Computed values

Q: What does r2SCAN+rVV10 give for the band of the Si-N stretch of NH2 bonded to Si (2 modes per cell) at the reacting site before the step N-H* + SiMe2(NMe2)2 → N-SiMe2(NMe2)* + HNMe2 on β-Si3N4(0001) covered with NH2 (6.0 nm⁻²) and NH (6.0 nm⁻²) (cell covering 1.5 square nanometres) (remark: such values missed their lab check in r2SCAN+rVV10)?
A: The intensity-weighted band centre (harmonic) is 837 cm^-1 and the harmonic wavenumber with deuterium substituted for hydrogen is 795 cm^-1.

Task: estimate the r2SCAN+rVV10 result for a gain peak (mostly the symmetric C-H stretch of CH2 bonded to C and Ru) in the infrared difference spectrum (after less before, reacting groups only, field normal to the surface, 20 cm-1 line width) of the step Ru(dmbd)(CO)3 → Ru(dmbd)(CO)2* + CO* (dmbd = 2,3-dimethylbutadiene) on bare Al(111) (1.1 nm² cell) (remark: such values missed their lab check in r2SCAN+rVV10; the product may have lower forms).
Answer: harmonic wavenumber 3108 cm^-1

Task: estimate the HSE06 at r2SCAN's lattice result for the complex formed by interstitial N and a Fe atom occupying a Ga lattice site in wurtzite gallium nitride (charge 0, Cs symmetry, local vibrational mode: the 3rd highest of 4, in a phonon gap) (remark: its lab check passed, but had no case like this).
Answer: harmonic wavenumber 452 cm^-1

Task: estimate the r2SCAN+rVV10 result for the band of the antisymmetric C-H stretch of CH3 bonded to Si (6 modes per cell) at the reacting site before the step O-SiMe3* + AlMe3 → O-AlMe2* + SiMe4 (earlier: SiMe3(NMe2) binds at O-H and loses NMe2 as HNMe2) on α-cristobalite SiO2(101) with 4.9 single silanols per nm² (1.6 nm² cell) (remark: such values missed their lab check in r2SCAN+rVV10).
Answer: intensity-weighted band centre (harmonic) 3094 cm^-1, Morse estimate of the anharmonic vibrational wave number 2968 cm^-1 and harmonic wavenumber with deuterium substituted for hydrogen 2288 cm^-1

Task: estimate the DFT (PBEsol) result for the band of the antisymmetric N-H stretch of weakly hydrogen-bonded NH2 bonded to Al (2 modes per cell) at the reacting site after the step N-H* + N-Hf(NH2)3* → (N)2Hf(NH2)2* + NH3 (earlier: HfCl4 binds at N-H and loses Cl as HCl, then NH3 replaces the grafted group's Cl with NH2, releasing HCl (three times)) on AlN(10-10), with one NH2 on each top Al and one H on each top N (0.9 nm² cell) (remark: the product may have lower forms).
Answer: intensity-weighted band centre (harmonic) 3484 cm^-1

Q: What does r2SCAN+rVV10 give for a gain peak (mostly the Si-H stretch of SiH2 bonded to two Si) in the infrared difference spectrum (after less before, reacting groups only, field normal to the surface, 20 cm-1 line width) of the step Si2H6(g) → Si2H5* + H* (at the two atoms of one dimer (bare Si and bare Si)) on bare Si0.75Ge0.25(001)-2×1 (cell covering 2.4 square nanometres) (remark: the product may have lower forms)?
A: The harmonic wavenumber is 2178 cm^-1.

Q: What does r2SCAN+rVV10 give for the band of the Mo-O stretch of OH bonded to Mo and Zn (mixed with the skeletal bend at Zn bonded to four O; one mode per cell) at the reacting site after the step O-H* + MoO2Cl2 → O-MoO2Cl* + HCl on hydroxylated wurtzite ZnO(0001), with 5.6 bridging OH per nm² (1.1 nm² cell) (remark: such values missed their lab check in r2SCAN+rVV10; the slab has an unscreened polarization field; the product may have lower forms)?
A: The harmonic wavenumber is 484 cm^-1.

Q: What does RPBE at r2SCAN's lattice give for the complex formed by an O vacancy and a N atom occupying an O lattice site in rutile germanium dioxide (space group P4_2/mnm, #136) (charge +4, C1 but nearly Cs symmetry, local vibrational mode: the 2nd highest of 2, mainly a stretch of Ge-N) (remark: its lab check passed, but had no case like this)?
A: The harmonic wavenumber is 969 cm^-1.

Q: What does rev-vdW-DF2 give for the band of the symmetric C-H stretch of CH2 bonded to two C (mixed with the symmetric C-H stretch of CH3 bonded to C; one mode per cell) at the reacting site after the step O-H* + Si(nPr)Cl3 → O-Si(nPr)Cl2* + HCl on hydroxylated m-HfO2(-111) with 2.3 terminal and 2.3 bridging OH groups per nm² (cell covering 1.3 square nanometres) (remark: such values missed their lab check in r2SCAN+rVV10; the product may have lower forms)?
A: The harmonic wavenumber is 2934 cm^-1.

Task: estimate the DFT (PBEsol) result for the band of the Hf-O stretch of O bonded to Hf and Si (mixed with the motion of the slab's own bonds; Si-O stretch of O bonded to Hf and Si; one mode per cell) at the reacting site after the step O-H* + Hf(NEtMe)4 → O-Hf(NEtMe)3* + HNEtMe on 2×1-reconstructed (100) face of silicon with each row consisting of identically oriented OH–Si–Si–H dimers (cell covering 1.2 square nanometres) (remark: the product may have lower forms).
Answer: harmonic wavenumber 457 cm^-1

Q: What does HSE06 at r2SCAN's lattice give for the complex formed by an O interstitial defect and a B atom occupying a Si lattice site in 4H-silicon carbide (4H polytype, charge 0, C1 but nearly Cs symmetry, local vibrational mode: the 3rd highest of 3) (remark: may lie within the host's longitudinal optical band)?
A: The harmonic wavenumber is 1027 cm^-1.

Task: estimate the r2SCAN meta-GGA result for the complex formed by a N atom occupying an O lattice site and an Al atom occupying a Zr lattice site in HZO (space group Pc, #7) (polar orthorhombic phase, Hf and Zr in alternate (001) planes, charge +3, at a 3-fold site of O, C1 symmetry, local vibrational mode: the 2nd highest of 2, an asymmetric O-N-O stretch) (remark: its lab check passed, but had no case like this).
Answer: harmonic wavenumber 932 cm^-1 and harmonic vibrational frequency with the defect's ¹⁴N replaced by ¹⁵N 914 cm^-1

Task: estimate the HSE06 at r2SCAN's lattice result for the complex formed by a Sb vacancy and a Be atom occupying a Ga lattice site in gallium antimonide-I (charge 0, Cs symmetry, local vibrational mode: the 3rd highest of 3).
Answer: harmonic wavenumber for a supercell of 64 lattice sites with single-k-point sampling 268 cm^-1

Q: What does r2SCAN+rVV10 give for the band of the C-H stretch of CH bonded to two C and Ir (2 modes per cell) at the reacting site after the step Pt(MeCp)Me3 → Pt(MeCp)Me2* + Me* on uncovered (111) face of iridium (cell covering 1.0 square nanometres) (remark: such values missed their lab check in r2SCAN+rVV10; other bonds also changed, which the equation doesn't show; the product may have lower forms)?
A: The intensity-weighted band centre (harmonic) is 3032 cm^-1, the Morse estimate of the anharmonic vibrational wave number is 2896 cm^-1 and the harmonic wavenumber with deuterium substituted for hydrogen is 2231 cm^-1.

Q: What does r2SCAN meta-GGA give for Mo on W's site next to interstitial H in 2H-WS2 (space group P63/mmc) (2H polytype, at the measured lattice, charge -1, Cs symmetry, local vibrational mode: the 2nd highest of 4, a bend or wag of H across its bond to S)?
A: The harmonic wavenumber is 830 cm^-1, the wavenumber ν̃ in the harmonic approximation for ²H on the defect's H site is 595 cm^-1 and the harmonic frequency with ³⁴S substituted for ³²S at a site 1.45 Å from the defect's H is 829 cm^-1.

Q: What does RPBE give for the complex formed by an O interstitial defect and a substitutional S impurity in α-germanium (at the measured lattice, charge +1, Cs symmetry, local vibrational mode: the 2nd highest of 3) (remark: the cell may be too small)?
A: The harmonic wavenumber for a supercell of 64 lattice sites with single-k-point sampling is 435 cm^-1.